LaBiAl₂O₆ [Imm2] was studied in PBEsol, where its formation energy equals -2.83 eV per atom.
Within PBE, Ni₂Cu₂CdGe [P6̄m2] is found to have a formation energy of 0.01 eV per atom.
Within PET-OMat-S (machine-learned potential), MoRu [R3̄m] is found to have a formation energy of 0.13 eV per atom.
ordered Sn₀.₃₇₅Si₀.₆₂₅ [R3m] was studied in PET-OMat-S (machine-learned potential), where its formation energy equals 0.16 eV per atom.
Sc₂AgCu [P4mm] was studied in PET-MAD-S 1.6 (machine-learned potential), where its formation energy equals -0.17 eV per atom.
In₂NP [R3m] was studied in PET-MAD-S 1.6 (machine-learned potential), where its formation energy equals -0.07 eV per atom.
ordered Si₀.₅Ge₀.₅ [P6₃/mmc] was studied in PET-OMAD-S (machine-learned potential), where its formation energy equals 0.27 eV per atom.
CrTi4NbN6 [P-3m1] was studied in LAK (remark: doubtful: it includes the strain energy of another functional's geometry), where its formation energy equals -1.44 eV per atom.
Within PBE+U, Ag4MnO3 [Ama2] is found to have a formation energy of -0.64 eV per atom.
Within r2SCAN+D3(BJ), BaMgBi₂Sb₂ [Cm] (remark: doubtful: it includes the strain energy of another functional's geometry) is found to have a formation energy of -0.34 eV per atom.
Within PET-OMat-S (machine-learned potential), AgAuBr₂ [R3̄m] is found to have a formation energy of -0.16 eV per atom.
CuSnZn2O4 [C2/m] was studied in PBE, where its formation energy equals -1.06 eV per atom.